First-principles data

Formula, Symmetry, System, Theory, Remark, Result
α-quartz GeO2, -, "aluminum-for-germanium substitution complexed with a phosphorus-for-germanium substitution, charge state 0, C1 symmetry", PBEsol at r2SCAN's lattice, -, average P–O bond length over 4 bonds to the defect P 1.551 Å; average Al–O bond length over 3 bonds to the defect Al 1.742 Å
monoclinic Ga2O3, -, "carbon-for-oxygen substitution complexed with a zirconium-for-gallium substitution, minimum-energy configuration at every charge state", hybrid DFT (HSE06), the pair may not be bound; its two charges lie on unlike sites or axes; not checked against measurements, (+1/−1) thermodynamic transition level above the valence band edge 3.25 eV; linear pressure coefficient of ε(+1/-1) − E_VBM 19 meV/GPa; pressure coefficient of E_C − ε(+1/-1) 27 meV/GPa
gaseous SeCl(NiPr2), -, name: chloro(diisopropylamido)selenium, binary-encounter-Bethe (BEB) theory on Hartree-Fock orbitals with an ωB97M-V threshold, not checked against measurements, electron energy at the ionization cross section maximum 73 eV
gaseous benzotriazole, -, -, G0W0@ωB97X-D3(BJ)//ωB97X-D3(BJ), -, "IE of occupied level 13, numbered from the top with degenerate levels merged 18.4 eV"
wurtzite-phase Al0.67Sc0.33N (0001) layer between two grounded Si-terminated CoSi2 (111) contacts, -, "8 cation planes thick, ordered alloy with zigzag chains of the rarer cation, fluorite-type CoSi2 strained to fit the film, abrupt single-domain model, polarized from bottom to top, with one N vacancy in the outermost layer at the bottom interface, one per 83 Å², neutral cell, planes counted from the interface that the polarization points away from", r2SCAN+rVV10, not checked against measurements; an electrode reconstructed, N(E_F) in cation plane 7 0.0035 per eV per cation; N(E_F) in cation plane 8 0.032 per eV per cation
superlattice built from repeated rutile TiO2/ZrO2 (101) bilayers, -, "alternating 3 and 1 cation planes, zero stress, space group P21/c, ideal rutile axes", DFT-PBEsol, not checked against measurements; the rutile cell can't hold a distortion that may lower it, lattice parameter a 4.651 Å; cell parameter along the b axis 4.663 Å; cell parameter along the c axis 3.021 Å; volume per f.u. 32.76 Å3; largest departure of a unit-cell angle from 90° 0.2 deg
the gas-phase protolysis Ta(CH3)(OH)2Cl2 + H2O → Ta(OH)3Cl2 + CH4, -, -, transition-state theory with Eckart tunneling on PBE0-D3(BJ)//ωB97X-D3(BJ), the same calculation in ωB97M-V missed its lab check on rates, log₁₀[k_∞(100 °C)/(cm³ molec⁻¹ s⁻¹)] -15.8; log₁₀[k_∞(200 °C)/(cm³ molec⁻¹ s⁻¹)] -15.4; log₁₀[k_∞(300 °C)/(cm³ molec⁻¹ s⁻¹)] -15.0; log₁₀[k_∞(400 °C)/(cm³ molec⁻¹ s⁻¹)] -14.8
InAs, F-43m, "shear plane (111), shear direction [11-2], constant isotropic confining pressure 8 GPa, all other stresses relaxed, stress and strain zeroed after pressurization", DFT (r2SCAN), not checked against measurements, ideal shear strength τ_max (first peak of true stress vs. strain) 2.39 GPa; critical engineering shear strain at the stress peak 26.2 %
adsorbate-free Ge(100) with buckled Ge-Ge dimers in a p(2×2) arrangement, -, "surface Ge atom (bonded to 3 Ge, and to W of the adsorbate; 0.2 Å below the adsorbate-free surface's top heavy atom) beside reacted W(CO)6 (split into C5O5W (on Ge) and CO (on Ge)), surface concentration Γ = 0.78 nm⁻²", r2SCAN on r2SCAN+rVV10 geometries, other products may be lower, "Ge Bader charge (ground state) 0.04 e; net Bader charge of the core-ionized germanium atom, core-hole charge included -0.28 e"
zinc blende ZnO with Ca on 16.7% of the cation sites, -, "stress-free, one quasi-random Zn40Ca8O48 cell", HSE06 on r2SCAN+rVV10 geometries, not checked against measurements, "valence-band-edge shift from the wurtzite phase, referenced to the anions 0.02 eV; E_CBM − E_CBM(wurtzite), aligned at the anions -0.08 eV"
initial complex formed between SiCl(CH3)3 and SiHCl in the gas phase en route to the insertion product CH3SiHClSiCl(CH3)CH3, -, spin multiplicity 1, ωB97X-D3(BJ), -, Si-C bond length (bond that breaks during the reaction) 1.85 Å; Mayer bond order of the Si–C bond broken in the reaction 1.18; silicon–silicon distance for the bond formed by the reaction 3.89 Å; Si–Si Mayer bond order (bond formed in the reaction) 0.00; Si-C internuclear distance for the bond formed in going from reactants to products 3.91 Å; Si-C Mayer bond order (bond formed by the reaction) 0.00
a-InGaO (In:Ga = 1:1), -, "O atom (bonded to 3 Ga; 2.60 Å from the defect) at interstitial H (charge -1; as a hydroxyl; nearest metals Ga at 2.3 Å, In at 2.6 Å, In at 2.7 Å, Ga at 2.7 Å and Ga at 2.7 Å)", LAK on r2SCAN geometries, "such values missed their lab check; a learned potential made the glass; metals trap two of the electrons, and in HSE06 such forms are almost never as stable as charge +1; includes a lasting rearrangement of the glass", ¹⁷O C_Q 3.64 MHz
hexagonal La2O3(0001) hydroxylated to 10.0 OH groups/nm², -, "surface O atom (bonded to H and 2 La; donating an H bond to O; 0.1 Å above the adsorbate-free surface's top heavy atom) beside the adsorbed product of the step O-Zr(NEtMe)3* + H2O → O-Zr(NEtMe)2(OH)* + HNEtMe (earlier: Zr(NEtMe)4 binds at O-H and loses NEtMe as HNEtMe), surface concentration Γ = 0.83 nm⁻²", r2SCAN ΔSCF on r2SCAN+rVV10 geometries, "its lab check passed, but had no case like this; one of several forms of this termination; the surface is metastable, as it has a lower form; the substrate's O line converged slowly; the product may have lower forms", "O 1s core-level shift excluding final-state screening, relative to the same line of the substrate 0.21 eV"
a-InGaZnO (In:Ga:Zn = 1:3:6), -, "Ga atom (neighbours O at 1.85, 1.87 and 1.88 Å; H at 1.64 Å; nearest metal Zn at 3.07 Å; 1.64 Å from the defect) at an O vacancy holding one H (charge +1; as H on metal; the missing O was bonded to 1 Ga and 3 Zn; nearest metals Ga at 1.8 Å, Zn at 2.0 Å, Zn at 2.3 Å, Zn at 2.8 Å and Ga at 3.4 Å)", HSE06 ΔSCF on r2SCAN geometries, "not checked against measurements; a learned potential made the glass; without the cell's charged background, about 0.2 eV higher per unit of positive charge", XPS chemical shift ΔE_b of the Ga 2p level relative to its mean in the defect-free film 0.25 eV
"Ir(111)-(2×2)-O (θ = 1/4, fcc sites)", -, "O atom (bonded to C; one of 2 alike) of intact adsorbed CoCp(CO)2, surface concentration Γ = 0.98 nm⁻²", r2SCAN ΔSCF on r2SCAN+rVV10 geometries, "its lab check passed, but had no case like this; at best metastable, as a reacted form is lower; a bond of the surface opens", O 1s core-level binding energy relative to E_F (calibrated against one experimental peak) 531.14 eV
reaction Pt(CH2)(CH3)2(Cp)* → Pt(CH3)2(Cp)* + CH2* on Pt(111), -, -, harmonic transition-state theory on RPBE//rev-vdW-DF2, "an adsorbate's ring lies on the surface, and has nearly left its metal", "log10 k_f(200 °C) in s⁻¹ 9.8; log10 k_f(300 °C) in s⁻¹ 10.4; log10 k_f(400 °C) in s⁻¹ 10.8; log10 of the reverse rate coefficient in s⁻¹ per surface site at 300 °C, for unit coverages of the reacting species 5.2"
a-GaZnO (Ga:Zn = 2:1), -, "Ga atom (neighbours O at 1.81, 1.81, 1.82 and 2.00 Å; nearest metal Ga at 2.76 Å; 2.07 Å from the defect) at an O vacancy (charge +2; the missing O was bonded to 2 Ga and 1 Zn; nearest metals Ga at 2.1 Å, Zn at 2.1 Å, Ga at 2.5 Å, Zn at 2.8 Å and Ga at 3.1 Å)", HSE06 on r2SCAN geometries, such values missed their lab check; a learned potential made the glass; includes a lasting rearrangement of the glass, C_Q(⁷¹Ga) 42.0 MHz; quadrupolar asymmetry 0.39
BN, F-43m, "vacancy of N, net spin 0 μB at charge +1 and 1 μB at charge 0", hybrid DFT (HSE06), such energies were too low in their lab check, "classical (Franck-Condon) emission energy for radiative electron capture at charge +1 0.41 eV; vertical absorption energy for exciting an electron from the defect at charge 0 to the conduction band 2.18 eV; photon energy of vertical emission on hole capture at charge 0, if radiative 3.61 eV; Franck-Condon photoionization energy for hole release from charge +1 5.38 eV"
α-cristobalite SiO2(101) with 4.9 single silanols per nm², -, "reaction O-Si(SiCl3)Cl(OH)* + H2O → O-Si(SiCl3)(OH)2* + HCl (co-reactant's ligand exchange; following O-H* + Si2Cl6 → O-Si(SiCl3)Cl2* + HCl and then O-Si(SiCl3)Cl2* + H2O → O-Si(SiCl3)Cl(OH)* + HCl; the grafted Si is bonded to one O of the surface; SiCl3 = trichlorosilyl), 1.63 nm² cell", r2SCAN+rVV10, not checked against measurements, "adsorption energy E_ads of the reactant (negative = exothermic) -0.78 eV; net energy change from isolated reactants to isolated products -0.10 eV; ΔE_rxn (separated reactants → separated products, best site found) -0.16 eV; reaction energy ΔE_r before product desorption, referenced to the separated reactants -0.49 eV; desorption energy E_des of the gaseous product 0.39 eV"
wurtzite ZnO, -, "iridium-for-zinc substitution, q = 0, S = 3/2, approximately C_3v symmetry", hybrid DFT (HSE06), -, spin population summed over all Ir atoms 2.29 electrons; spin population summed over all O atoms 0.63 electrons; spin population summed over all Zn atoms 0.08 electrons
pristine (-111) facet of m-HfO2, -, "surface Hf atom (bonded to 6 O, and to I of the adsorbate; 1.3 Å below the adsorbate-free surface's top heavy atom) beside reacted HI (split into I (on Hf) and H (on O)), surface concentration Γ = 0.76 nm⁻²", r2SCAN ΔSCF on r2SCAN+rVV10 geometries, "its lab check passed, but had no case like this; other products may be lower; less sure for a transition metal in a compound", "Hf 4f7/2 binding energy shift relative to the substrate peak 0.01 eV; Hf 4f7/2 core-level shift excluding final-state screening, relative to the same line of the substrate 0.07 eV; final-state (screening) contribution to the Hf 4f7/2 binding energy shift from the substrate line -0.06 eV"
Mo3Si, Pm-3n, "Br migration by the interstitial mechanism, at the highest saddle for diffusion in three dimensions, Br next to 3 Mo and 2 Si", DFT (r2SCAN), "rough, from a coarse k-mesh", V_rel 26.2 Å3
pre-reaction complex of the gas-phase protolysis WBr5 + PH3 → W(PH2)Br4 + HBr, -, spin-1/2 state, ωB97X-D3(BJ), -, S − S(separated reactants) at 298 K and 1 bar -163.7 J/(mol K); Hirshfeld partial charge summed over the first reactant's atoms -0.25 e; net spin population on the first reactant fragment 1.00
bare Al(111), -, "surface Al atom (bonded to H and 6 Al; 0.3 Å above the adsorbate-free surface's top heavy atom) beside the adsorbed product of the step SiH3* → SiH2* + H* (earlier: SiH4 dissociates at its bond to H), coverage 0.91 per nm²", r2SCAN+rVV10, the product may have lower forms, bond length d(Al-H) 1.62 Å; smallest bond length d(Al–Al) 2.82 Å; longest Al–Al bond length 2.86 Å
MoP(10-10) surface, P-6m2, "isostructural with WC, relaxed (1×1) slab 16.8 Å thick, cleaved at a 1.87 Å layer spacing, the two surfaces terminated by P and Mo respectively", DFT (r2SCAN), r2SCAN probably overstates the clean faces' magnetism, work function (on the side cut with P outermost) 5.39 eV; work function (on the side cut with Mo outermost) 4.80 eV
amorphous In-Zn oxide (In:Zn = 1:2), -, "In atom (bonded to 5 O; to 6 O without the defect; 2.55 Å from the defect) at an O vacancy (charge +2; the missing O was bonded to 2 In and 2 Zn; nearest metals Zn at 2.2 Å, In at 2.5 Å, In at 2.6 Å, Zn at 2.7 Å and Zn at 3.1 Å)", DFT (r2SCAN), "such values missed their lab check, which had only other elements; a learned potential made the glass", ¹¹⁵In C_Q -254 MHz; quadrupolar asymmetry 0.85
second intermediate in the aqueous cleavage of the Si-N bond of SiCl(OH)2-NHSiH3 (a cluster model of nitride with leftover Cl) by HF2⁻ with NH4⁺, -, "3 further explicit waters, etchant at 1 mol/L, its parts already together, associative path; at this point: adduct", ωB97M-V/SMD//B3LYP-D4, -, Si(central)–N(leaving) Wiberg index 0.48; net atomic charge of the silicon centre from intrinsic atomic orbitals 1.80 e; leaving-nitrogen IAO charge -0.96 e; Wiberg bond index of the newly formed Si–F bond 0.59
gas-phase reaction Hf(MeCp)2(CH3)2 + cyclo[NHSiH2NHSiH2] → Hf(NHSiH2NHSiH2CH3)(MeCp)2(CH3), -, second reactant: a molecular model of a silazane ring of two Si; surface modeled: silicon nitride, ωB97X-D3(BJ), a structure keeps a stray imaginary mode, activation entropy at 298 K and 1 bar relative to the separated reactants on the singlet surface -223.8 J/(mol K); ΔZPVE from the separated reactants to the singlet TS 17.3 kJ/mol
pre-reaction complex of the gas-phase protolysis MoOCl2F2 + HF → MoOClF3 + HCl, -, spin multiplicity 1, PBE0-D3(BJ)//ωB97X-D3(BJ), not checked against measurements, relative enthalpy at 298 K (vs. separated reactants) -24.1 kJ/mol
PtAl2, Fm-3m, "fluorite phase, (110)[1-10] shear deformation with the remaining strain components free to relax", DFT (r2SCAN), "past the peak, where the crystal may have given way; past the first instability in r2SCAN", strain energy at 43.8% shear strain 542.4 meV per atom
bare Rh(111) substrate, -, "ordered monolayer of C6H6O (R-OH → RO* + ½ H2, R = phenyl), packing density 4.02 molecules/nm², 2 per supercell", BEEF-vdW on rev-vdW-DF2 geometries, "not checked against measurements; a ring has leant over, and binds through its carbons", energy of reaction per attached molecule starting from the unfunctionalised substrate and the gas (negative if downhill) -0.42 eV
"orthorhombic antipolar ZrO2 (space group No. 61, Pbca) containing zinc on 3.12% of its cation sites and charge-balancing oxygen vacancies on 1.56% of its O sites", -, "ε_xx = ε_yy = 0% referred to the polar phase's (111) plane, this phase's own lowest-energy orientation, one SQS realization, Zr31ZnO63", r2SCAN+rVV10, -, effective coordination of Zn atoms 5.9; average first-shell bond length of Zn 2.150 Å; effective coordination of Zr atoms 6.8; average first-shell bond length of Zr 2.149 Å; effective coordination of O atoms 3.4; average first-shell bond length of O 2.147 Å